Computed values

Hf3O (R-3c, #167), (21-31) facet / r2SCAN / surface energy: 2.2 J/m2
tetragonal lithium indate, (101) facet / r2SCAN+rVV10 / surface energy: 1.1 J/m2
HoRh3As2 (C2/m, #12), (11-3) facet / r2SCAN / surface energy: 1.3 J/m2
Li4Sn3Se8 (R-3m, #166), (01-12) facet / r2SCAN / surface energy: 0.3 J/m2
YAgSn (P-62m, #189), (20-21) facet / r2SCAN / surface energy: 1.1 J/m2
β-gallium oxide hydroxide, (001) facet / r2SCAN (remark: may be polar) / surface energy: 0.9 J/m2
KBa (R-3m), (0001) surface / r2SCAN / surface energy: 0.1 J/m2
MnNi7As2 (I4/mmm), (101) surface / r2SCAN / surface energy: 1.6 J/m2
Hf7ZrO16 (P-1), (101) surface / r2SCAN / surface energy: 1.5 J/m2
Nb5C2 (C2/c, #15), (100) facet / r2SCAN / surface energy: 2.5 J/m2
Er2FeIr3 (P6_3/mmc, #194), (10-12) facet / r2SCAN / surface energy: 1.9 J/m2
Ti4NbIn3 (P4/mmm), (100) surface / r2SCAN / surface energy: 1.6 J/m2
SrGeO3 (strontium metagermanate) (Pm-3m, #221), (310) facet / r2SCAN / surface energy: 1.2 J/m2
SrCa2P2 (P-3m1, #164), (01-11) facet / r2SCAN (remark: perhaps lowered by a distortion) / surface energy: 0.7 J/m2
double perovskite tricalcium tellurate, (001) facet / r2SCAN / surface energy: 1.3 J/m2
Fe3Rh4Si (R-3m, #166), (11-20) facet / r2SCAN / surface energy: 1.9 J/m2
Sr2Rh3P3 (Immm, #71), (001) facet / r2SCAN / surface energy: 0.9 J/m2
erlichmanite (osmium(IV) sulfide), (110) facet / r2SCAN+rVV10 / surface energy: 2.1 J/m2
Ca3Ga2O6 (Pc, #7), (001) facet / r2SCAN / surface energy: 0.8 J/m2
W2CuAl5 (P4/mmm), (101) surface / r2SCAN / surface energy: 2.2 J/m2
V8NH2 (C2/m, #12), (40-1) facet / r2SCAN / surface energy: 2.6 J/m2
Pb15Zr16RuO48 (P1), (111) surface / r2SCAN (remark: perhaps lowered by a distortion) / surface energy: 0.8 J/m2
Sc3Zr4N8 (P-1, #2), (-212) facet / r2SCAN / surface energy: 1.3 J/m2
Ag2CdSiTe3Se (Cm), (001) surface / r2SCAN (remark: may be polar) / surface energy: 0.6 J/m2